First-principles data

At the r2SCAN level, wurtzite GaN doped with 16.7% In on the cation sites (film orientation (0001), -1% biaxial strain, Ga40In8N48 simulation cell, one quasi-random structure) (remark: not checked against measurements) shows a kt² of 1.3 %.
According to LDA, wurtzite AlN doped with 33.3% Y on the cation sites (film orientation (0001), +1% biaxial strain, Al32Y16N48 simulation cell, one quasi-random structure) (remark: the same calculation in r2SCAN+rVV10 missed its lab check) has a kt² of 18.4 %.
According to LDA, magnesium- and tantalum-codoped wurtzite AlN, with 16.7% and 8.33% of cation sites occupied, respectively (film orientation (0001), -3% biaxial strain, Al36Mg8Ta4N48 simulation cell, one quasi-random structure) (remark: the same calculation in r2SCAN+rVV10 missed its lab check) has a kt² of 4.8 %.
According to r2SCAN+rVV10, magnesium- and vanadium-codoped wurtzite AlN, with 33.3% and 16.7% of cation sites occupied, respectively (stress-free, Al24Mg16V8N48 SQS supercell, one configuration) (remark: this method missed its lab check; functionals disagree widely) has a kt² of 16.0 %.
According to r2SCAN, wurtzite GaN doped with 8.33% Sc on the cation sites (film orientation (0001), -2% biaxial strain, Ga44Sc4N48 simulation cell, one quasi-random structure) (remark: not checked against measurements) has a kt² of 0.9 %.
At the r2SCAN+rVV10 level, magnesium- and hafnium-codoped wurtzite AlN, with 8.33% and 8.33% of cation sites occupied, respectively (film orientation (0001), -2% biaxial strain, Al40Mg4Hf4N48 simulation cell, one quasi-random structure) (remark: this method missed its lab check) shows a kt² of 6.3 %.
At the r2SCAN+rVV10 level, wurtzite Al0.83Sc0.17N doped with 12.5% In on the cation sites (stress-free, Al34Sc8In6N48 SQS supercell, one configuration) (remark: this method missed its lab check) shows a kt² of 10.3 %.
At the r2SCAN+rVV10 level, wurtzite Al0.67Sc0.33N with silicon substituted on 12.5% of cation sites and a compensating cation-vacancy concentration of 4.17% of cation sites (stress-free, Al24Sc16Si6N48 SQS supercell, one configuration) (remark: this method missed its lab check) shows a kt² of 15.5 %.
At the PBEsol level, wurtzite GaN doped with 25% Sb on the cation sites (stress-free, Ga36Sb12N48 SQS supercell, one configuration) (remark: not checked against measurements; the gap is narrow, which makes responses unsure; functionals disagree widely) shows a kt² of 0.4 %.
At the LDA level, wurtzite Al0.67Sc0.33N with B on 8.33% of the cation sites ((0001) film at -1% biaxial strain, one quasi-random Al28Sc16B4N48 cell) (remark: the same calculation in r2SCAN+rVV10 missed its lab check) shows a kt² of 10.5 %.
At the LDA level, wurtzite ZnO doped with 16.7% Mg on the cation sites (film orientation (0001), -3% biaxial strain, Zn40Mg8O48 simulation cell, one quasi-random structure) (remark: not checked against measurements) shows a kt² of 4.5 %.
At the HSE06 level, wurtzite Zn0.67Mg0.33O with yttrium substituted on 8.33% of cation sites and a compensating cation-vacancy concentration of 4.17% of cation sites (stress-free, Zn26Mg16Y4O48 SQS supercell, one configuration) (remark: not checked against measurements) shows a kt² of 11.3 %.